Within B3LYP, CH$_{7}$N$_{7}$O$_{4}$ (space group Pc, no. 7) (+1.5% biaxial strain parallel to (001)) is found to have a calculated lowest direct bandgap of 4.256 eV. Nb$_{2}$HfN (space group P4/nmm, no. 129) was studied in PET-OMAD-S (machine-learned potential) (remark: without LO-TO splitting), where its maximum zone-center phonon frequency (no LO-TO splitting) equals 527 cm^-1.